r²SCAN+rVV10 run on shorted capacitor of polar (Pca21) Hf0.5Zr0.5O2 (001) on Ti-ended TiN(111) and under Ta(110), 8 cation planes thick, ordered alloy, rock-salt TiN and bcc Ta strained to fit the film, abrupt single-domain model, polarization counted from cubic fluorite, polarized toward the top interface (remark: the same calculation in HSE06 missed its lab check) finished: Φ_n (P pointing away from the interface) = 1.00 eV, φ_Bn at the interface where P points from the film into the electrode = 1.72 eV, hole injection barrier at the electrode from which the polarization points away = 3.63 eV, Φ_p (P pointing toward the interface) = 2.91 eV
HISS + one-dimensional multiphonon theory with HSE06 coupling run on alpha-alumina in No. 167, Al_i center, total magnetic moment 0 μB for q = +3 and 1 μB for q = +2 (remark: one charge is never the lowest (negative U); from an extrapolated curve; other routes probably dominate; such values missed their lab check badly, and real capture can be far faster) finished: σ_n (direct multiphonon, 300 K, q = +3) = 1.6e-14 cm²
PBEsol ΔSCF on r²SCAN+rVV10 geometries run on clean Ru(0001), surface Ru atom (bonded to H and 9 Ru; level with the adsorbate-free surface's top heavy atom; one of 4 alike) beside intact adsorbed Hf(NEt2)4, 0.63 nm⁻² coverage (remark: its lab check passed, but had no case like this) finished: Ru 3d5/2 core-level binding energy relative to E_F (calibrated against one experimental peak) = 279.70 eV, ΔE_B(Ru 3d5/2) relative to the substrate line = -0.29 eV
PBEsol on HSE06 geometries run on β-Ga2O3 in C2/m, Li on Ga's site next to interstitial H, charge 0, spin 1/2, on the Ga site with 4 O at a mean 1.84 Å, about C1 symmetry, nucleus: Li with 4 O at 1.79 to 2.01 Å, part of the defect, 1.9 Å from the atom with the most spin finished: a_iso(⁷Li) = -2.52 MHz, axial component b of the ⁷Li hyperfine tensor (A∥ = A_iso + 2b) = 2.07 MHz, Voronoi atomic spin population ρ = -0.002 electrons
r²SCAN run on rutile germanium dioxide in No. 136, (As_Ge–H_i) defect complex, charge 0, C1 symmetry, local vibrational mode: the highest of 2, mainly a stretch of O-H finished: fraction of the mode's kinetic energy localized on the defect's H atom = 0.94, mode kinetic energy fraction on O at 0.98 Å from the defect's H = 0.06, polar angle θ of the displacement relative to c (defect H) = 86 °
RPBE ΔSCF on r²SCAN+rVV10 geometries run on bare C54-TiSi2(001), surface Ti atom (bonded to 8 Si, and to Cl and Mo of the adsorbate; level with the adsorbate-free surface's top heavy atom; one of 2 alike) beside reacted MoCl5 (split into Cl3Mo (on Si and Ti) and 2 × Cl (on Ti)), coverage 0.64 per nm² (remark: its lab check passed, but had no case like this; the thin slab distorts; the surface is metastable, as it has a lower form; may be in another magnetic state; its calibration, in a metal, may not carry over; other products may be lower; may include a change of magnetic state) finished: Ti 2p3/2 core-level binding energy relative to E_F (calibrated against one experimental peak) = 453.88 eV
r²SCAN+rVV10//rev-vdW-DF2 run on SiH2I adsorbed on Co/Si-terminated CoSi(100) precovered with 1.9 (Cp) per nm², 1.56 nm² cell (remark: the same calculation in rev-vdW-DF2 missed its lab check on clean surfaces; the slab's lower magnetic state isn't used; the clean surface's cell may differ in width) finished: weakening of adsorption relative to the clean surface (positive if weaker) = 0.13 eV
LAK on r²SCAN geometries run on amorphous In-Ga oxide (In:Ga = 2:1), In atom (bonded to 5 O; 3.46 Å from the defect) at interstitial H (charge +1; as a hydroxyl; nearest metals Ga at 2.4 Å, In at 2.6 Å, Ga at 2.9 Å, In at 2.9 Å and In at 3.1 Å) (remark: such values missed their lab check, which had only other elements; a learned potential made the glass) finished: C_Q(¹¹⁵In) = 227 MHz
DD-PBE0 on HSE06 geometries run on m-hafnium oxide, (Lu_Hf–Li_i) defect complex, charge +1, spin 1/2, about C1 symmetry, nucleus: Lu with 7 O at 2.18 to 2.31 Å and 1 Li at 2.60 Å, part of the defect, 2.31 Å from the atom with the most spin finished: Voronoi atomic spin population ρ = -0.002 electrons
TASK run on O interstitial near the polar-face interfaces of SiO2 on 4H-SiC, model 3, 0.7 Å into the amorphous SiO2 from interface 1, the Si face, (0001), of 4H-SiC against SiO2, bonded to 1 C + 1 Si at charge +2, bonded to 2 Si at charge -2 (remark: one site in one model; shallow levels aren't counted) finished: stable charge state q at E_F = E_V (4H-SiC) = 2 e, stable charge state for E_F at the 4H-SiC conduction band minimum = 0.00 e
r²SCAN run on Ga-Zn-O in the amorphous phase (Ga:Zn at. ratio 1:1), O atom (bonded to 2 Ga and 1 Zn; 3.55 Å from the defect) at interstitial H (charge -1; as a hydroxyl; nearest metals Ga at 2.4 Å, Ga at 2.6 Å, Zn at 2.7 Å, Ga at 2.8 Å and Ga at 2.8 Å) (remark: such values missed their lab check; a learned potential made the glass; metals trap two of the electrons) finished: ¹⁷O NMR quadrupolar coupling parameter C_Q = 5.84 MHz, EFG asymmetry parameter η = 0.30
r²SCAN on HSE06 geometries run on h-boron nitride in No. 194, (N_B–N_B) defect complex, at the measured lattice, charge -1, spin 1/2, about C1 symmetry, nucleus: N with 2 N at 1.42 Å, part of the defect and with the most spin (remark: a lower, rearranged state exists; in a test radical the isotropic part was over 25% off the all-electron value) finished: isotropic ¹⁴N hfcc = 59.9 MHz, ¹⁴N dipolar HFCC A_dip (A∥ = A_iso + 2A_dip) = 34.3 MHz
r²SCAN+rVV10 run on amorphous Zr2Al2O7, reaction Zr-O + NH3 → Zr-NH2 + H-O of one molecule with one Zr-O bond, at one 2.17 Å bond picked as typical, with the attacked Zr bonded to 7 O, and the leaving O to 1 Al and 2 Zr at angles of 97° and 107° to the bond, in the product (remark: a learned potential made the glass; other bonds change too; the attacked bond doesn't fully break) finished: attacked-Zr Bader charge = 2.66 e, AIM charge on the departing oxygen atom = -1.40 e, atoms-in-molecules (AIM) net charge of the molecule's nitrogen = -1.43 e, partial charge (Bader) on the transferred H = 0.64 e
rev-vdW-DF2//r²SCAN+rVV10 run on F-terminated m-HfO2(-111) (18.3 F nm⁻²), reaction Hf* + 4 F* + SiCl4(g) → Hf vacancy + HfF3Cl(g) + SiFCl3(g) at a top Hf atom (originally bonded to 6 F; already out on the surface, 6.3 Å from its lattice site), for a reconstructed variant of the surface, lateral cell area 1.31 nm² (remark: r2SCAN+rVV10 missed its lab check on which materials etch; the surface has many rebuilt forms, and lower ones may exist; the surface is metastable, as it has a lower form) finished: total reaction energy per atom removed = 1.74 eV
r²SCAN+rVV10 run on Ti:Hf0.25Zr0.75O2 in the antipolar Pbca phase, 3.12 cation% Ti, unstressed, disorder represented by a single Zr24Hf7TiO64 quasirandom cell finished: average QTAIM atomic charge of Ti = 2.35 e, average QTAIM atomic charge of Zr = 2.69 e, average QTAIM atomic charge of Hf = 2.73 e, average QTAIM atomic charge of O = -1.34 e
RPBE//r²SCAN+rVV10 run on hydroxylated monoclinic ZrO2(-111), with 4.5 bridging OH per nm², reaction O-H* + SiH(NMe2)3 → O-SiH(NMe2)2* + HNMe2 (first ligand exchange), 1.33 nm² cell (remark: r2SCAN+rVV10 missed its lab check on barriers) finished: E_TS − E(separated reactants) = 1.57 eV, reverse activation energy, taken as the largest rise from a minimum to a saddle point = 0.81 eV